bare Mo(110), MoO2Cl2 adsorbed on a full inhibitor layer of pyrrole (bound by pyrrole → C4H4N* + ½ H2; 4.6 per nm²), less one molecule per cell,, 1.54 nm² cell, gas at 10 Pa by transition-state theory on r²SCAN+rVV10 (remark: not checked against measurements; the inhibitors move aside, over an unknown barrier; with estimated vibrations) -> common logarithm of the fraction of sites occupied by the intact molecule at equilibrium at 400 °C, disregarding reactions 0.0
Si–N bond cleavage by aqueous HF2⁻ in the silicon nitride cluster model Si(NH2)2(OH)-NHSiH3, 3 further explicit waters, etchant at 1 mol/L, an alternative to the lowest path found, associative path by ωB97M-V/C-PCM//B3LYP-D4 (remark: this method missed its lab check; ωB97M-V's Si-N barriers are far below those from measured etch rates) -> Gibbs free energy of activation ΔG‡ at 25 °C for the greatest climb from the reactants or any previously reached minimum 83.8 kJ/mol
freestanding anatase (I41/amd) TiO2 (001) slab with 6 cation layers, 2×2 cell, with 1 × (3 O replaced by 2 N) on each face per 57 Å² cell by r²SCAN+rVV10 (remark: not checked against measurements; the k-mesh can miss a band edge) -> χ (bulk CBM, two-surface average) 4.73 eV
gaseous Zr(NCO)(NMe2)3 by PBE0-D3(BJ) -> shortest Zr-N distance, centre to ligand 2.025 Å, d_max(Zr-N), center to ligand 2.102 Å, intrinsic atomic orbital charge on the central Zr 1.40 e, net atomic charge of the central zirconium atom by Bader partitioning 2.42 e